DFT results

r2SCAN gives In4P6N12S (Cm) (remark: signs depend on the cell's orientation) a piezoelectric stress coefficient (e11) of -1.64 C/m², a piezoelectric stress coefficient (e12) of -0.71 C/m², a piezoelectric stress coefficient (e13) of -0.25 C/m², a piezoelectric stress coefficient (e15) of -0.15 C/m², a piezoelectric stress coefficient (e24) of -0.26 C/m² and a piezoelectric stress coefficient (e26) of -0.40 C/m².
r2SCAN+U+rVV10 and HSE06 predicts that orthorhombic NH4V(HPO3)2 (Cmc2_1) (remark: signs depend on the cell's orientation) has a piezoelectric stress coefficient (e15) of 0.23 C/m², a piezoelectric stress coefficient (e24) of 0.13 C/m², a piezoelectric stress coefficient (e31) of 0.10 C/m², a piezoelectric stress coefficient (e32) of 0.02 C/m² and a piezoelectric stress coefficient (e33) of 0.27 C/m².
r2SCAN predicts that BiMg2ScO6 (R3) (remark: signs depend on the cell's orientation) has a piezoelectric stress coefficient (e11) of 0.00 C/m², a piezoelectric stress coefficient (e14) of -0.01 C/m², a piezoelectric stress coefficient (e15) of -0.16 C/m², a piezoelectric stress coefficient (e22) of -0.16 C/m², a piezoelectric stress coefficient (e31) of 0.43 C/m² and a piezoelectric stress coefficient (e33) of 0.48 C/m².
r2SCAN+U and HSE06 predicts that MnSnTeO6 (P321) (remark: signs depend on the cell's orientation) has a piezoelectric stress coefficient (e11) of 0.07 C/m² and a piezoelectric stress coefficient (e14) of -0.10 C/m².
r2SCAN gives BaSi7N10 (Pc) (remark: signs depend on the cell's orientation) a piezoelectric stress coefficient (e31) of -0.07 C/m², a piezoelectric stress coefficient (e32) of 0.23 C/m², a piezoelectric stress coefficient (e33) of 0.12 C/m² and a piezoelectric stress coefficient (e35) of -0.15 C/m².
r2SCAN+U and HSE06 gives triclinic Bi2MnGaO6 (P1) (remark: signs depend on the cell's orientation) a piezoelectric stress coefficient (e21) of -1.78 C/m², a piezoelectric stress coefficient (e22) of -3.28 C/m², a piezoelectric stress coefficient (e23) of -0.40 C/m², a piezoelectric stress coefficient (e24) of -0.13 C/m², a piezoelectric stress coefficient (e25) of 0.47 C/m² and a piezoelectric stress coefficient (e26) of 0.27 C/m².
r2SCAN+rVV10 and r2SCAN predicts that Se2O2F2 (C2) (remark: signs depend on the cell's orientation) has a piezoelectric stress coefficient (e14) of -0.29 C/m², a piezoelectric stress coefficient (e16) of 0.87 C/m², a piezoelectric stress coefficient (e21) of 1.24 C/m², a piezoelectric stress coefficient (e22) of 1.52 C/m², a piezoelectric stress coefficient (e23) of 0.41 C/m² and a piezoelectric stress coefficient (e25) of -0.17 C/m².
r2SCAN gives orthorhombic BaSrPdO3 (Imm2) (remark: signs depend on the cell's orientation) a piezoelectric stress coefficient (e15) of 0.33 C/m², a piezoelectric stress coefficient (e24) of 0.11 C/m², a piezoelectric stress coefficient (e31) of -0.12 C/m², a piezoelectric stress coefficient (e32) of 0.09 C/m² and a piezoelectric stress coefficient (e33) of -0.27 C/m².
r2SCAN+rVV10 and r2SCAN predicts that tetragonal MgGa2SnAs4 (I-42m) (remark: signs depend on the cell's orientation) has a piezoelectric stress coefficient (e14) of -0.03 C/m² and a piezoelectric stress coefficient (e36) of -0.11 C/m².
r2SCAN+rVV10 and r2SCAN predicts that LiC5H3O2N4·2H2O (P1) (remark: signs depend on the cell's orientation) has a piezoelectric stress coefficient (e31) of 0.06 C/m², a piezoelectric stress coefficient (e32) of 0.01 C/m², a piezoelectric stress coefficient (e33) of 0.02 C/m², a piezoelectric stress coefficient (e34) of 0.03 C/m², a piezoelectric stress coefficient (e35) of -0.06 C/m² and a piezoelectric stress coefficient (e36) of -0.01 C/m².
r2SCAN gives chalcopyrite AgInS2 (I-42d) (remark: signs depend on the cell's orientation) a piezoelectric stress coefficient (e14) of 0.35 C/m² and a piezoelectric stress coefficient (e36) of 0.28 C/m².
PBEsol+U predicts that monoclinic MgNiP2O7 (C2) (remark: signs depend on the cell's orientation) has a piezoelectric stress coefficient (e14) of -0.26 C/m², a piezoelectric stress coefficient (e16) of -0.36 C/m², a piezoelectric stress coefficient (e21) of 0.17 C/m², a piezoelectric stress coefficient (e22) of -0.06 C/m², a piezoelectric stress coefficient (e23) of 0.13 C/m² and a piezoelectric stress coefficient (e25) of -0.06 C/m².
r2SCAN predicts that monoclinic CuScAs2O7 (C2) (remark: signs depend on the cell's orientation) has a piezoelectric stress coefficient (e34) of 0.86 C/m² and a piezoelectric stress coefficient (e36) of 0.66 C/m².
r2SCAN+U and HSE06 gives trigonal BaCoO2 (P3_121) (remark: signs depend on the cell's orientation) a piezoelectric stress coefficient (e11) of 0.55 C/m² and a piezoelectric stress coefficient (e14) of 0.12 C/m².
r2SCAN gives Ca3(SeO4)(TeO3)2 (P21) (remark: signs depend on the cell's orientation) a piezoelectric stress coefficient (e34) of 0.09 C/m² and a piezoelectric stress coefficient (e36) of 0.00 C/m².
r2SCAN+rVV10 and r2SCAN predicts that Ba3ThSe7 (Imm2) (remark: signs depend on the cell's orientation) has a piezoelectric stress coefficient (e15) of 0.34 C/m², a piezoelectric stress coefficient (e24) of 0.18 C/m², a piezoelectric stress coefficient (e31) of 0.21 C/m², a piezoelectric stress coefficient (e32) of 0.05 C/m² and a piezoelectric stress coefficient (e33) of -0.14 C/m².
r2SCAN+rVV10 and r2SCAN gives β-CuAlCl4 (remark: signs depend on the cell's orientation) a piezoelectric stress coefficient (e15) of -0.08 C/m², a piezoelectric stress coefficient (e24) of -0.07 C/m², a piezoelectric stress coefficient (e31) of -0.08 C/m², a piezoelectric stress coefficient (e32) of -0.12 C/m² and a piezoelectric stress coefficient (e33) of 0.18 C/m².
r2SCAN gives orthorhombic Al(OH)3 (P2_12_12_1) (remark: signs depend on the cell's orientation) a piezoelectric stress coefficient (e14) of -0.14 C/m², a piezoelectric stress coefficient (e25) of 0.00 C/m² and a piezoelectric stress coefficient (e36) of -0.04 C/m².
r2SCAN predicts that monoclinic CaAsP (C2) (remark: signs depend on the cell's orientation) has a piezoelectric stress coefficient (e34) of -0.01 C/m² and a piezoelectric stress coefficient (e36) of -0.16 C/m².
r2SCAN predicts that cubic Ba4Ga6O12S (I-43m) (remark: signs depend on the cell's orientation) has a piezoelectric stress coefficient (e14) of 0.31 C/m².
r2SCAN predicts that monoclinic Ba3Sc2Ge4O14 (C2) (remark: signs depend on the cell's orientation) has a piezoelectric stress coefficient (e34) of 0.08 C/m² and a piezoelectric stress coefficient (e36) of 0.17 C/m².
r2SCAN and HSE06 gives orthorhombic Cu2Sc2O5 (Pna2_1) (remark: signs depend on the cell's orientation) a piezoelectric stress coefficient (e15) of -0.01 C/m², a piezoelectric stress coefficient (e24) of 0.00 C/m², a piezoelectric stress coefficient (e31) of -0.13 C/m², a piezoelectric stress coefficient (e32) of -0.06 C/m² and a piezoelectric stress coefficient (e33) of -0.05 C/m².
r2SCAN predicts that MoSBr (F-43m) (remark: signs depend on the cell's orientation) has a piezoelectric stress coefficient (e14) of -0.16 C/m².
r2SCAN+rVV10 and r2SCAN gives monoclinic Ag2In2Te3S (C2) (remark: signs depend on the cell's orientation) a piezoelectric stress coefficient (e34) of 0.11 C/m² and a piezoelectric stress coefficient (e36) of 0.09 C/m².
r2SCAN+rVV10 and r2SCAN predicts that AgIn3P2Te2 (P-4m2) (remark: signs depend on the cell's orientation) has a piezoelectric stress coefficient (e15) of 0.03 C/m² and a piezoelectric stress coefficient (e31) of 0.09 C/m².
r2SCAN+U and HSE06 gives monoclinic LaNiTeO6 (C2) (remark: signs depend on the cell's orientation) a piezoelectric stress coefficient (e34) of -0.02 C/m² and a piezoelectric stress coefficient (e36) of 0.15 C/m².
r2SCAN+U and HSE06 gives Sr3LaMnCrO8 (Amm2) (remark: signs depend on the cell's orientation) a piezoelectric stress coefficient (e15) of 0.21 C/m², a piezoelectric stress coefficient (e24) of 0.18 C/m², a piezoelectric stress coefficient (e31) of 0.08 C/m², a piezoelectric stress coefficient (e32) of 0.01 C/m² and a piezoelectric stress coefficient (e33) of -0.38 C/m².
r2SCAN predicts that tetragonal Cd2OS (I-42d) (remark: signs depend on the cell's orientation) has a piezoelectric stress coefficient (e14) of -0.59 C/m² and a piezoelectric stress coefficient (e36) of -0.55 C/m².
r2SCAN predicts that monoclinic MgBe2S3 (Cc) (remark: signs depend on the cell's orientation) has a piezoelectric stress coefficient (e31) of -0.02 C/m², a piezoelectric stress coefficient (e32) of 0.02 C/m², a piezoelectric stress coefficient (e33) of -0.12 C/m² and a piezoelectric stress coefficient (e35) of -0.06 C/m².
r2SCAN predicts that trigonal LaScMoO6 (P312) (remark: signs depend on the cell's orientation) has a piezoelectric stress coefficient (e14) of -1.10 C/m² and a piezoelectric stress coefficient (e22) of 0.79 C/m².
r2SCAN predicts that Bi(TeO3)F (Pca21) (remark: signs depend on the cell's orientation) has a piezoelectric stress coefficient (e15) of -0.68 C/m², a piezoelectric stress coefficient (e24) of 0.18 C/m², a piezoelectric stress coefficient (e31) of 0.33 C/m², a piezoelectric stress coefficient (e32) of 1.64 C/m² and a piezoelectric stress coefficient (e33) of -0.42 C/m².
r2SCAN+U and HSE06 predicts that Mg3FeSi2O8 (Pmc21) (remark: signs depend on the cell's orientation) has a piezoelectric stress coefficient (e15) of -0.14 C/m², a piezoelectric stress coefficient (e24) of 0.00 C/m², a piezoelectric stress coefficient (e31) of 0.01 C/m², a piezoelectric stress coefficient (e32) of 0.00 C/m² and a piezoelectric stress coefficient (e33) of -0.10 C/m².